Simulation summary

crystal; space group; theory; volume [Å³/atom]
hexagonal TaNbC2; No. 187; DFT-PBEsol; 13